Simulation summary

| Formula | Symmetry | System | Method | Formation energy per atom [eV atom⁻¹] | measured |
|---|---|---|---|---|---|
| 6H-SiC | P63mc | started as P63mc (form 1) | r²SCAN | -0.35 | formation enthalpy -65.2 kJ/mol, or -0.338 eV/atom (6H, 298 K) |
| Al<sub>2</sub>InP<sub>2</sub>Sb | P3m1 | - | GGA-PBEsol | -0.27 | - |
| C<sub>4</sub>TaV<sub>3</sub> | P-6m2 | - | LDA | -0.38 | - |
| CaAl2 | P6/mmm | started as P-3m1 | GGA-PBE | -0.26 | CaAl2 (Fd-3m): formation enthalpy -100 kJ/mol |